First-principles data

| compound | symmetry | case | theory | remark | E$_{form}$ [eV] |
|---|---|---|---|---|---|
| In$_{3}$N$_{2}$P | No. 156 | neutral P vacancy defect (VP) (site 1 of 2), 36-atom cell, from the pure elements | HSE06 hybrid DFT | doubtful: it includes the strain energy of another functional's geometry | 0.4 |
| TaNb14Rh | P4/mmm | neutral Ta-on-Nb antisite (site 4 of 5), 32-atom cell, from the pure elements | MACE-MPA-0 (machine-learned potential) | - | 0.1 |
| MgTlO6I | P312 | neutral He interstitial, 27-atom cell, from the pure elements | HSE06 hybrid DFT | doubtful: it includes the strain energy of another functional's geometry | 0.8 |
| RhBiS$_{2}$ | No. 166 | neutral Bi-on-S antisite (BiS), 28-atom cell, from the pure elements | SevenNet-l3i5 (machine-learned potential) | - | 1.0 |
| Sr$_{2}$Cu$_{6}$As$_{5}$ | No. 139 | neutral Cu-on-As antisite (CuAs) (site 2 of 3), 26-atom cell, from the pure elements | PET-MAD-S 1.6 (machine-learned potential) | - | 1.1 |
| FePtNi$_{2}$ | No. 123 | neutral Pt vacancy defect (VPt), 32-atom cell, from the pure elements | r2SCAN meta-GGA | - | 2.6 |
| Ba$_{2}$OsH$_{6}$ | No. 225 | neutral Ba vacancy defect (VBa), 36-atom cell, from the pure elements | SevenNet-l3i5 (machine-learned potential) | - | 1.9 |
| Y$_{2}$AgAl$_{8}$ | No. 123 | neutral Y vacancy defect (VY), 33-atom cell, from the pure elements | optB88-vdW | doubtful: it includes the strain energy of another functional's geometry | 1.9 |
| GeSi11C2 | Cm | neutral C vacancy (site 1 of 2), 28-atom cell, from the pure elements | MS-PBEl | doubtful: it includes the strain energy of another functional's geometry | 1.1 |
| MoI$_{3}$ (molybdenum triiodide) | No. 59 | neutral I vacancy defect (VI) (site 3 of 4), 32-atom cell, Mo-rich | r2SCAN+rVV10 | - | 2.0 |
| Sr3Ni4Sb4 | I-42m | neutral Ni-on-Sb antisite, 33-atom cell, from the pure elements | MACE-MPA-0 (machine-learned potential) | - | 1.8 |
| GdRu$_{3}$B$_{2}$ | No. 191 | neutral Gd vacancy defect (VGd), 36-atom cell, from the pure elements | r2SCAN meta-GGA | doubtful: it includes the strain energy of another functional's geometry | 3.8 |
| Mg$_{2}$LaAg | No. 216 | neutral Mg-on-La antisite (MgLa), 64-atom cell, from the pure elements | PET-MAD-S 1.6 (machine-learned potential) | - | 0.9 |
| Na$_{3}$Ca$_{2}$TaO$_{6}$ | No. 70 | neutral interstitial Cu atom (Cu$_{i}$), 24-atom cell, from the pure elements | SevenNet-0 (machine-learned potential) | - | 3.7 |
| Hf$_{3}$NbV$_{8}$ | No. 8 | neutral Hf vacancy defect (Va$_{Hf}$) (next to 3 Hf, 1 Nb and 12 V), 36-atom cell, from the pure elements | HSE06 hybrid DFT | doubtful: it includes the strain energy of another functional's geometry | 2.8 |
| ordered Mg$_{0.25}$Hg$_{0.25}$Zn$_{0.5}$Te | No. 160 | neutral Zn vacancy defect (VZn) (site 2 of 2), 32-atom cell, from the pure elements | r2SCAN meta-GGA | - | 2.5 |
| YIrInGa$_{4}$ | No. 123 | neutral In-on-Ga antisite (InGa), 28-atom cell, from the pure elements | r2SCAN meta-GGA | - | 0.4 |
| Nb2Mo3N5 | P-6m2 | neutral Mo vacancy (site 2 of 2), 40-atom cell, from the pure elements | SG4 | doubtful: it includes the strain energy of another functional's geometry | 1.4 |
| HfZr$_{2}$TaSe$_{8}$ | No. 10 | neutral Hf-on-Zr antisite (HfZr) (site 2 of 2), 24-atom cell, from the pure elements | MS0 | doubtful: it includes the strain energy of another functional's geometry | 0.2 |
| ScInGaN$_{3}$ | No. 156 | neutral Ga vacancy defect (VGa) (site 1 of 2), 36-atom cell, from the pure elements | r2SCAN+D3(BJ) | - | 7.0 |
| Fe2Pt3Ni3 | Pmmm | neutral B interstitial, 32-atom cell, from the pure elements | r2SCAN meta-GGA | - | 0.9 |
| WTa₂CN₂ | P3m1, trigonal | neutral nitrogen vacancy (V_N) (next to 6 Ta), 24-atom cell, μi = μi(pure element) | r2SCAN+rVV10 | - | 5.2 |
| Rh$_{2}$Au$_{3}$Zn$_{4}$ | No. 164 | neutral Rh-on-Au antisite (RhAu) (next to 6 Rh and 8 Zn), 36-atom cell, from the pure elements | DFT (PBEsol) | - | -0.4 |
| H$_{2}$Ti$_{6}$O$_{13}$ | No. 12 | neutral O vacancy defect (VO) (site 4 of 7), 42-atom cell, from the pure elements | GAM | doubtful: it includes the strain energy of another functional's geometry | 4.8 |
| RuCu8Al3 | P3m1 | neutral Cu vacancy (site 6 of 8), 36-atom cell, from the pure elements | optB88-vdW | doubtful: it includes the strain energy of another functional's geometry | 0.2 |
| SrCa2Ir | Cmcm | neutral Sr-on-Ca antisite, 24-atom cell, from the pure elements | r2SCAN meta-GGA | - | 0.3 |
| GaAl3AsSb3 | P3m1 | neutral Sb-on-As antisite, 32-atom cell, from the pure elements | DFT (PBEsol) | - | 0.2 |
| Ru$_{3}$CoNi$_{2}$Al$_{6}$ | No. 139 | neutral Al-on-Ru antisite (AlRu) (site 2 of 2), 24-atom cell, from the pure elements | r2SCAN meta-GGA | - | 2.2 |
| GeSi$_{2}$ | No. 141 | neutral Si-on-Ge antisite (SiGe), 30-atom cell, Ge-rich | r2SCAN meta-GGA | - | 0.0 |
| ordered In$_{0.25}$Ga$_{0.75}$P$_{0.5}$As$_{0.5}$ | No. 38 | neutral Ga vacancy defect (VGa) (site 1 of 2), 32-atom cell, from the pure elements | PET-OMAD-S (machine-learned potential) | - | 3.4 |
| Pb6CdSnS8 | P2/m | neutral Sn interstitial, 32-atom cell, from the pure elements | r2SCAN meta-GGA | - | 2.8 |
| TaPd$_{2}$Cu | No. 139 | neutral Cu-on-Pd antisite (CuPd), 32-atom cell, from the pure elements | TM | doubtful: it includes the strain energy of another functional's geometry | 1.3 |